DFT results

formula  functional  remark  thermodynamic energy threshold E$_{thr}$ at 0 K [eV]
Br⁻ formation from gaseous ZnBr$_{2}$ by electron-induced ion-pair dissociation, leaving ZnBr⁺  CCSD(T)//ωB97X-D3(BJ)  not checked against measurements  9.28